First-principles data

Q: What does rev-vdW-DF2 give for solid Os(C7H10)(C6H6) (C7H10 has SMILES CC1=CCCC=C1) (molecular crystal, space group P212121, 4 formula units per primitive cell, hypothetical structure by analogy with the ruthenium compound) (remark: this method missed its lab check on differences between like compounds; this functional's sublimation energies depend on the pseudopotentials)?
A: The molar enthalpy of sublimation at T = 298 K is 96.7 kJ mol⁻¹.